First-principles data

Si0.5Ge0.5(100)-(2×1), with one Cl on each dimer atom, reaction SiH2Cl2 → SiH2Cl* + Cl* (opening one of the surface's Si-Ge bonds), 1.22 nm² cell | ωB97M-V//r2SCAN+rVV10 (remark: not checked against measurements; one random arrangement of the alloy) | energy of the adsorbed products relative to the separated reactants 1.13 eV
the reaction Ru(dmbd)* + O* → Ru(CH3C(CH)C(CH2)CH3)* + OH* on Ru(10-11), dmbd: 2,3-dimethylbutadiene | RPBE//rev-vdW-DF2 (remark: this method puts whole depositions too far uphill) | ΔE of reaction with adsorbates at infinite separation 0.32 eV
reaction Ru(chd)(CO)* → Ru(CO)* + chd* on Al-terminated RuAl(100), chd: 1,3-cyclohexadiene | r2SCAN+rVV10//rev-vdW-DF2 (remark: this method puts whole depositions too far uphill) | ΔE of reaction with adsorbates at infinite separation 1.11 eV
hydrogenated amorphous silicon carbonitride (a-SiCN:H, 39 at.% H, Si36N22C28H54 cell), reaction Si-C + H2S → Si-SH + H-C of one molecule with one Si-C bond, site selected as typical, Si–C distance 1.9 Å, first shell of 1 N and 3 C for the attacked Si, 1 H and 3 Si for the leaving C, Si–C–neighbor angles 104°, 110°, 121° | r2SCAN on r2SCAN+rVV10 geometries (remark: the same calculation in r2SCAN+rVV10 missed its lab check on reaction energies; the glass is a bond-switching model) | ΔE_r with respect to the isolated gas molecule and the empty glass host (exothermic if < 0) 2.39 eV
amorphous HfO2 bearing 6.7 fluorine atoms per square nanometer, reaction F* + aniline → NHPh* + HF, cell footprint 1.19 nm² | ωB97M-V//r2SCAN+rVV10 (remark: not checked against measurements; one patch of a glass that a learned potential made; the slab has a lower form) | energy of the adsorbed products relative to the separated reactants -0.26 eV | ΔE_rxn (separated reactants → separated products) 0.81 eV | energy cost of desorbing the volatile by-product 1.08 eV
the reaction Mo(EtCp)* + O* → Mo* + cyclo[C(CH2CH3)(O)CHCHCHCH]* on Mo(110) | r2SCAN+rVV10//rev-vdW-DF2 (remark: this method puts whole depositions too far uphill) | ΔE of reaction with adsorbates at infinite separation 1.65 eV
dissociation of adsorbed CHCHCHCCHCHO into adsorbed CHCHCHCCHCO and H on Ir(111) | r2SCAN+rVV10//rev-vdW-DF2 (remark: not checked against measurements) | ΔE of reaction with adsorbates at infinite separation -0.62 eV
clean TiN(100) surface, reaction [C6H3N3]H* + RuO4 → [C6H3N3]ORuO2(OH)* at a full inhibitor layer of benzotriazole (bound by benzotriazole → C6H4N3* + ½ H2; 5.0 per nm²), cell footprint 1.78 nm² | optB88-vdW//r2SCAN+rVV10 (remark: not checked against measurements) | energy of the adsorbed products relative to the separated reactants -1.45 eV
amorphous SiO2 with 4.1 OH per nm², reaction Mo(CO)6 → Mo(CO)5* + CO at a full inhibitor layer of HCOOH (bound by HCOOH + OH* → CHO2* + H2O; 4.1 per nm²), 1.45 nm² cell | HSE06-D3(BJ)//r2SCAN+rVV10 (remark: not checked against measurements; one patch of a glass that a learned potential made; the slab has a lower form) | energy of the adsorbed products relative to the separated reactants 0.57 eV
the reaction CH2C* → CHC* + H* on Si/Ti-terminated C54-TiSi2(131) (axes a < b < c) | r2SCAN+rVV10//rev-vdW-DF2 (remark: not checked against measurements) | ΔE of reaction with adsorbates at infinite separation 0.53 eV
monoclinic ZrO2(-111), hydroxylated (4.5 bridging OH per nm²), reaction O-[C4H12NSi]* + MoO2Cl2 → O-MoOCl2(O[C4H12NSi])* at a full inhibitor layer of bis(dimethylamino)dimethylsilane (bound by SiMe2(NMe2)2 + H* → SiC4H12N* + C2H7N; 2.3 per nm²), cell footprint 1.33 nm² | rev-vdW-DF2//r2SCAN+rVV10 (remark: not checked against measurements; the reference layer relaxed to a lower form) | energy of the adsorbed products relative to the separated reactants 0.42 eV
the reaction CH3CCCCH2* → CH2CCCCH2* + H* on Ru/Si-terminated CsCl-type RuSi(110) | rev-vdW-DF2 (remark: not checked against measurements) | ΔE of reaction with adsorbates at infinite separation 0.32 eV
a-Al2O3 (7.2 OH/nm²), reaction Mo(CO)6 → Mo(CO)5* + CO at a full inhibitor layer of methanesulfonic acid (bound by MeSO3H + OH* → CH3SO3* + H2O; 3.6 per nm²), cell footprint 1.11 nm² | HSE06-D3(BJ)//r2SCAN+rVV10 (remark: not checked against measurements; one patch of a glass that a learned potential made; the slab has a lower form) | energy of the adsorbed products relative to the separated reactants 1.64 eV | ΔE_rxn (separated reactants → separated products) 1.80 eV
CCHCHCCHCO* fragmentation step giving CHCCHCHC* + CO* on an Rh(211) slab | r2SCAN+rVV10//rev-vdW-DF2 (remark: not checked against measurements; the slab's lower magnetic state isn't used) | ΔE of reaction with adsorbates at infinite separation -0.88 eV
dissociation step *CH3C → *CH3 + *C on the (110) facet of CoAl terminated by both Al and Co | rev-vdW-DF2 (remark: not checked against measurements) | ΔE of reaction with adsorbates at infinite separation 0.63 eV
H-covered 4H-SiC(000-1) with bilayer steps, reaction H* + H* → H2(g) (recombinative desorption) at two neighbouring atoms of a step's edge (Si-H and Si-H), 2.62 nm² cell | ωB97M-V//r2SCAN+rVV10 (remark: not checked against measurements; a structure isn't fully relaxed; its electronic state is in doubt) | reaction energy with products at infinite separation 3.63 eV | energy needed to release the adsorbed product into the gas phase 0.04 eV